Simulation summary

Q: What does r2SCAN+rVV10+SOC give for a (100) slab of ZrHf₄C₂N₃ in C2/m (9.3 Å film)?
A: The electron work function is 3.89 eV.

Q: What does GGA-PBEsol give for Ag₄ScLuO₈ in I-4?
A: The average volume per atom is 11.7 Å³/atom.

Q: What does SOGGA give for a W_Mo⁰ center (next to 8 W) in Mo₃W₄Nb₂ in P-3m1 (36-atom cell, from the pure elements) (remark: doubtful: it includes the strain energy of another functional's geometry)?
A: The formation enthalpy is -0.07 eV.

Task: estimate the v2-sregTM result for the (100) surface of AgCu2Al4 in I4mm (4.1 Å film) (remark: doubtful: the cell's symmetry or starting geometry may have kept it from a lower structure).
Answer: DOS within ~0.2 eV of E_F 0.358 states/eV per atom

Task: estimate the HSE result for Mg2Zn3Se4Te in R3m.
Answer: enthalpy of formation -0.98 eV per atom

Q: What does r²SCAN give for a (11-20) slab of AlTi₄SiN₂ in P-6m2 (4.4 Å film)?
A: The DOS within ~0.2 eV of E_F is 0.705 states/eV per atom.

Q: What does GGA-PBEsol give for a Pdᵢ⁰ center in AgAu₂PdBa₆ in R3 (30-atom cell)?
A: The DOS within ~0.4 eV of E_F is 0.657 states/eV per atom.

Q: What does HSE give for a neutral Fe-on-P antisite in ScFe2CP in Cmcm (30-atom cell, from the pure elements) (remark: doubtful: it includes the strain energy of another functional's geometry)?
A: The formation enthalpy is 5.50 eV.